Simulation summary

pristine In0.5Ga0.5As(110), Cl atom (bonded to Mo, and to In of the surface) of intact adsorbed MoO2Cl2, surface coverage 0.69 nm⁻² by r2SCAN ΔSCF on r2SCAN+rVV10 geometries (remark: its lab check passed, but had no case like this; the alloy is an ordered stand-in) => core-level Cl 2p3/2 binding energy (from the vacuum level of the adsorbate-free surface, calibrated to one measured line) 203.67 eV
bare Cu(100) surface, Cl atom (in Cl2HSi; bonded to Si) of reacted SiHCl3 (split into Cl2HSi (on Cu) and Cl (on Cu)), surface coverage 0.99 nm⁻² by RPBE ΔSCF on r2SCAN+rVV10 geometries (remark: its lab check passed, but had no case like this; other products may be lower) => core-level Cl 2p3/2 binding energy (from the Fermi level, calibrated to one measured line) 199.02 eV
bare Pt(111) surface, Cl atom (bonded to 3 Pt of the surface) of the adsorbed product of the step AlCl3 → AlCl2* + Cl*, surface coverage 0.94 nm⁻² by PBEsol ΔSCF on r2SCAN+rVV10 geometries (remark: its lab check passed, but had no case like this; the program warned about the relaxation's electronic state; the product may have lower forms) => core-level Cl 2p3/2 binding energy (from the Fermi level, calibrated to one measured line) 198.60 eV
pristine Cu2O(111), Cl atom (bonded to Cu of the surface) of reacted SiHCl3 (split into Cl2HSi (on Cu and O) and Cl (on Cu)), surface coverage 0.81 nm⁻² by PBEsol ΔSCF on r2SCAN+rVV10 geometries (remark: its lab check passed, but had no case like this; another termination may be more stable; the surface is metastable, as it has a lower form; includes a rearrangement of the slab; other products may be lower) => core-level Cl 2p3/2 binding energy (from the vacuum level of the adsorbate-free surface, calibrated to one measured line) 203.22 eV
clean C54-TiSi2(001), Cl atom (bonded to Si) of intact adsorbed SiH3Cl, surface coverage 0.64 nm⁻² by r2SCAN ΔSCF on r2SCAN+rVV10 geometries (remark: its lab check passed, but had no case like this; the thin slab distorts; the surface is metastable, as it has a lower form; at best metastable, as a reacted form is lower) => core-level Cl 2p3/2 binding energy (from the Fermi level, calibrated to one measured line) 198.74 eV
(0001) surface of AlN with three fluorine atoms for every four outermost aluminum atoms, Cl atom (bonded to H, and to Al of the surface; donating an H bond to F) of intact adsorbed HCl, surface coverage 1.00 nm⁻² by PBEsol ΔSCF on r2SCAN+rVV10 geometries (remark: its lab check passed, but had no case like this; the slab has an unscreened polarization field; the slab's own field lowers the top's lines by roughly 0.55 eV against the substrate's; at best metastable, as a reacted form is lower; a bond of the surface opens) => core-level Cl 2p3/2 binding energy (from the vacuum level of the adsorbate-free surface, calibrated to one measured line) 206.59 eV
bare Ir(111) surface, Cl atom (in Cl4Mo; bonded to Mo, and to Ir of the surface; one of 3 alike) of the adsorbed product of the step MoCl5 → MoCl4* + Cl*, surface coverage 0.98 nm⁻² by PBEsol ΔSCF on r2SCAN+rVV10 geometries (remark: its lab check passed, but had no case like this; the product may have lower forms) => core-level Cl 2p3/2 binding energy (from the Fermi level, calibrated to one measured line) 198.47 eV
bare (0001) surface of α-Al2O3, Cl atom (bonded to Nb; Cl-Nb 2.44 Å) of intact adsorbed NbCl5, surface coverage 0.73 nm⁻² by r2SCAN ΔSCF on r2SCAN+rVV10 geometries (remark: its lab check passed, but had no case like this; at best metastable, as a reacted form is lower; less sure, as electrons probably drifted into a level that the hole pulls down) => core-level Cl 2p3/2 binding energy (from the vacuum level of the adsorbate-free surface, calibrated to one measured line) 202.81 eV
surface-hydroxylated m-HfO2(001) (7.6 OH_br/nm²), Cl atom (bonded to Hf of the surface; accepting an H bond from O) of reacted HCl (split into Cl (on Hf) and H (on O)), surface coverage 0.95 nm⁻² by r2SCAN ΔSCF on r2SCAN+rVV10 geometries (remark: its lab check passed, but had no case like this; other products may be lower) => core-level Cl 2p3/2 binding energy (from the vacuum level of the adsorbate-free surface, calibrated to one measured line) 203.12 eV
hydroxylated anatase TiO2(001) at a terminal OH coverage of 4.7 nm⁻², Cl atom (in ClHOTi; bonded to Ti) of the adsorbed product of the step (O)2TiCl2* + H2O → (O)2TiCl(OH)* + HCl (earlier: TiCl4 binds at O-H and loses Cl as HCl, then the grafted group loses Cl as HCl to another O-H), surface coverage 0.78 nm⁻² by PBEsol ΔSCF on r2SCAN+rVV10 geometries (remark: its lab check passed, but had no case like this; the real surface's full reconstruction is left out; the product may have lower forms) => core-level Cl 2p3/2 binding energy (from the vacuum level of the adsorbate-free surface, calibrated to one measured line) 204.20 eV
bare Si0.5Ge0.5(100), with buckled dimers (p(2×2)), Cl atom (in ClH2Si; bonded to Si) of reacted SiH2Cl2 (split into ClH2Si (on Ge) and Cl (on Si)), coverage 0.82 per nm² by PBEsol ΔSCF on r2SCAN+rVV10 geometries (remark: its lab check passed, but had no case like this; one random arrangement of the alloy; other products may be lower) => core-level Cl 2p3/2 binding energy (from the vacuum level of the adsorbate-free surface, calibrated to one measured line) 204.48 eV
surface-hydroxylated m-ZrO2(-111) (4.5 OH_br/nm²), Cl atom (in Cl3Ti; bonded to Ti, and to Zr of the surface; Cl-Ti 2.36 Å, Cl-surface Zr 2.72 Å) of the adsorbed product of the step O-H* + TiCl4 → O-TiCl3* + HCl, surface coverage 0.75 nm⁻² by r2SCAN ΔSCF on r2SCAN+rVV10 geometries (remark: its lab check passed, but had no case like this; the product may have lower forms) => core-level Cl 2p3/2 binding energy (from the vacuum level of the adsorbate-free surface, calibrated to one measured line) 203.91 eV
OH-terminated amorphous InGaZnO4 (6.9 OH nm⁻²), Cl atom (in AlCl; bonded to Al; accepting an H bond from O) of the adsorbed product of the step O-H* + O-AlMeCl* → (O)2AlCl* + CH4 (earlier: AlMe2Cl monomer binds at O-H and loses Me as CH4), surface coverage 0.86 nm⁻² by r2SCAN ΔSCF on r2SCAN+rVV10 geometries (remark: its lab check passed, but had no case like this; one small patch, and a learned potential made the glass; the surface is metastable, as it has a lower form; the product may have lower forms) => core-level Cl 2p3/2 binding energy (from the vacuum level of the adsorbate-free surface, calibrated to one measured line) 203.39 eV
hydroxylated bixbyite Y2O3(111), with 3.1 bridging OH per nm², Cl atom (bonded to 2 Y of the surface) of reacted MoO2Cl2 (split into ClMoO2 (on O and Y) and Cl (on Y)), coverage 0.52 per nm² by r2SCAN ΔSCF on r2SCAN+rVV10 geometries (remark: its lab check passed, but had no case like this; other products may be lower) => core-level Cl 2p3/2 binding energy (from the vacuum level of the adsorbate-free surface, calibrated to one measured line) 201.84 eV
clean (10-10) surface of wurtzite ZnO, Cl atom (in BCl2; bonded to B) of reacted BCl3 (split into BCl2 (on O and Zn) and Cl (on Zn)), surface coverage 0.75 nm⁻² by r2SCAN ΔSCF on r2SCAN+rVV10 geometries (remark: its lab check passed, but had no case like this; other products may be lower) => core-level Cl 2p3/2 binding energy (from the vacuum level of the adsorbate-free surface, calibrated to one measured line) 205.65 eV
bare Rh(111) surface, Cl atom (bonded to W) of intact adsorbed WCl5, surface coverage 1.01 nm⁻² by r2SCAN ΔSCF on r2SCAN+rVV10 geometries (remark: its lab check passed, but had no case like this; includes a rearrangement of the slab; may be in another magnetic state; at best metastable, as a reacted form is lower; a charge-transfer final state, so the main line may lie higher; may include a change of magnetic state) => core-level Cl 2p3/2 binding energy (from the Fermi level, calibrated to one measured line) 197.44 eV